crystal, symmetry, functional, energy of formation [eV per atom]
Sc2Au2SnSi, Pm, r²SCAN, -0.78
CuHfNS, R-3m, r²SCAN, -1.27
Ag3Zr3S8, R-3m, r²SCAN, -1.17
Ba3U2O4N3, Immm, r²SCAN, -2.53
ZrV2Mn3, P4/mmm, r²SCAN, -0.17
Tl2DyGaI6, R3, r²SCAN+rVV10, -0.96
ThSb2, P4/nmm, r²SCAN+rVV10, -0.93
NaBi2PaS6, R3, r²SCAN+rVV10, -1.05
LiTlPuCl6, P-31c, r²SCAN+U, -1.87
Mn4FeCo10Ge5, R-3m, r²SCAN, -0.27
Y3Ru, Cmcm, r²SCAN, -0.27
Y2AuGa3, Fmmm, r²SCAN, -0.82
LaCoN3, C2/m, r²SCAN, -0.61
Sr2YbAsCl3, P4/mmm, r²SCAN+rVV10, -2.32
Li4Sc3PuSe8, R-3m, r²SCAN, -1.80
Rb4Au2ICl, P2/m, r²SCAN+rVV10, -1.05
Rb4RuO4, C2/m, r²SCAN, -1.36
Ta3VO8, Cm, r²SCAN+U, -2.93
Y2RuCu3Ga4, P-4m2, r²SCAN, -0.49
Rb3ScCl6, Fm-3m, r²SCAN+rVV10, -2.38
Fe2Al3, I4/mmm, r²SCAN, -0.20
AgZnF3, R-3, r²SCAN, -2.00
Ba2SrCaSe4, P2/m, r²SCAN+rVV10, -2.35
C15H10BrFO3S, P-1, r²SCAN+rVV10, -0.20